Calculated properties

MACE-MPA-0 (machine-learned potential) run on CaCuO2 (Cmmm, no. 65) finished: V/N = 12.1 Å³ per atom
B3PW91 run on α-nickel molybdate, biaxially strained by +2.4% in the (100) plane finished: calculated band gap E_g = 4.23 eV [lab value: unstrained NiMoO4 (C2/m): optical gap = 2.81 eV (powder, UV-Vis diffuse reflectance)]